| Compound | Space group | System | Functional | Work function Φ [eV] |
|---|---|---|---|---|
| titanium aluminum carbide 312 MAX phase (10-10) | - | - | PBEsol | 3.98 |
| Hf1 Re1 Si1 (10-10) | P-62m, No. 189 | - | r²SCAN | 4.24 |
| Hf3 Re1 (001) | Immm, No. 71 | - | r²SCAN | 2.77 |
| HfZr4N | C2/c | (20-1) surface | r²SCAN | 4.26 |
| Mg2 Rh3 Sn1 (010) | Cmmm, No. 65 | - | r²SCAN | 4.23 |
| Hf1 Si4 Zr5 (310) | P4/m, No. 83 | - | r²SCAN | 3.81 |
| Ni3 W1 (001) | Pmmn, No. 59 | spin polarization neglected | r²SCAN | 4.87 |
| B36 Sc8 Ti9 W1 (01-12) | R-3m, No. 166 | - | PBEsol | 4.13 |